| Compound | Case | Theory | Remark | Result |
|---|---|---|---|---|
| CH₃ adsorbed on Si/Ti-terminated Ti₅Si₃(0001) | 1.44 nm² cell | optB88-vdW//rev-vdW-DF2 | not checked against measurements; the surface itself rearranges; at best metastable in rev-vdW-DF2; its magnetic state may differ from rev-vdW-DF2's | mean adsorption energy per adsorbate (negative if bound) (11.1 per nm²) -1.60 eV |
| an adlayer of AlCl on Cu(111) | 0.9 nm² cell | RPBE//rev-vdW-DF2 | not checked against measurements; lies above a mixture of thinner and denser layers in rev-vdW-DF2 | mean adsorption energy per adsorbate (negative if bound) (3.3 per nm²) -1.71 eV; mean adsorption energy per adsorbate (negative if bound) (4.4 per nm²) -1.70 eV; mean adsorption energy per adsorbate (negative if bound) (7.8 per nm²) -1.68 eV |
| an adlayer of NO on Ru/Si-terminated CsCl-type RuSi(110) | 0.97 nm² cell | optB88-vdW//rev-vdW-DF2 | not checked against measurements; at best metastable in rev-vdW-DF2; a forced packing, past saturation | mean adsorption energy per adsorbate (negative if bound) (16.5 per nm²) -0.66 eV |
| NO/Mo(111) | 1.2 nm² cell | rev-vdW-DF2 | at best metastable in rev-vdW-DF2 | mean adsorption energy per adsorbate (negative if bound) (6.7 per nm²) -3.49 eV |
| overlayer of NO on Si-terminated TiSi(210) (b < c < a setting) | 0.97 nm² cell | r2SCAN+rVV10//rev-vdW-DF2 | not checked against measurements; the surface itself rearranges; at best metastable in rev-vdW-DF2; lies above a mixture of thinner and denser layers in rev-vdW-DF2 | mean adsorption energy per adsorbate (negative if bound) (10.3 per nm²) -2.20 eV |
| PF₃/Rh(211) | 1.07 nm² cell | optB88-vdW//rev-vdW-DF2 | - | mean adsorption energy per adsorbate (negative if bound) (0.9 per nm²) -1.85 eV; mean adsorption energy per adsorbate (negative if bound) (1.9 per nm²) -1.86 eV; mean adsorption energy per adsorbate (negative if bound) (2.8 per nm²) -1.87 eV; mean adsorption energy per adsorbate (negative if bound) (3.7 per nm²) -1.86 eV; mean adsorption energy per adsorbate (negative if bound) (4.7 per nm²) -1.81 eV; mean adsorption energy per adsorbate (negative if bound) (5.6 per nm²) -1.69 eV |
| layer of adsorbed NO on β-Mo₂N(001) with mixed Mo/N termination | 1.08 nm² cell | RPBE//rev-vdW-DF2 | not checked against measurements | mean adsorption energy per adsorbate (negative if bound) (0.9 per nm²) -2.82 eV; mean adsorption energy per adsorbate (negative if bound) (1.9 per nm²) -2.79 eV; mean adsorption energy per adsorbate (negative if bound) (2.8 per nm²) -2.70 eV; mean adsorption energy per adsorbate (negative if bound) (5.6 per nm²) -2.26 eV; mean adsorption energy per adsorbate (negative if bound) (10.2 per nm²) -1.96 eV; mean adsorption energy per adsorbate (negative if bound) (11.1 per nm²) -1.96 eV |
| an adlayer of CH3 on Sc/Si-terminated ScSi(010) (axes c < a < b) | 1.16 nm² cell | optB88-vdW//rev-vdW-DF2 | not checked against measurements; the surface itself rearranges | mean adsorption energy per adsorbate (negative if bound) (10.3 per nm²) -1.69 eV; mean adsorption energy per adsorbate (negative if bound) (11.2 per nm²) -1.54 eV |